Simulation summary

| Compound | System | Theory | Remark | Result |
|---|---|---|---|---|
| otherwise adsorbate-free Si0.5Ge0.5(001) 2×1 surface, epitaxially strained to Si (−2.0%) | reaction Cl* + H* → HCl(g) (recombinative desorption) at neighbouring atoms of two dimers in one row (Si-Cl and Ge-H), slab model with a 2.36 nm² lateral cell | rev-vdW-DF2//r2SCAN+rVV10 | r2SCAN+rVV10 missed its lab check on barriers; one random arrangement of the alloy; the saddle may be that of another motion | barrier height 1.58 eV; ΔE‡_rev (adsorbed products) 0.10 eV; max(Ej − Ei) over all states i and later states j of the reaction path, including the desorbed state 1.85 eV |
| hydroxylated monoclinic ZrO2(-111) facet bearing 4.5 bridging OH groups per square nanometer | reaction [C4H10O3P]H* + HfCl4 → [C4H10O3P]HfCl3* + HCl at a full inhibitor layer of butylphosphonic acid (bound by BuPO3H2 + OH* → PC4H10O3* + H2O; 4.5 per nm²), less one molecule per cell,, lateral cell area 1.33 nm², under 10 Pa of gas | transition-state theory on HSE06-D3(BJ)//r2SCAN+rVV10 | not checked against measurements; an unconfirmed saddle; the reference layer relaxed to a lower form; with estimated vibrations | Arrhenius activation energy of the reaction from the adsorbed state at 250 °C 0.46 eV; log10 k_fwd (k_fwd in s⁻¹, adsorbed reactant) at 250 °C 7.8; log10 of the reactive sticking probability at 250 °C -3.5 |